Simulation summary

Compound  Case  Functional  Remark  Transition level above valence band of 4H-SiC (+2/0) [eV]
near-interface carbon interstitial in SiO$_{2}$/4H-SiC(11$\bar{2}$0)  1.3 Å into the amorphous SiO2 from interface 2, bonded to 1 C + 1 H + 1 O + 1 Si at charge +2, bonded to 1 O + 2 Si at charge -2  r²SCAN  one site in one model; the defect moves or rebonds away from this site; the same calculation in HSE06 missed its lab check  0.36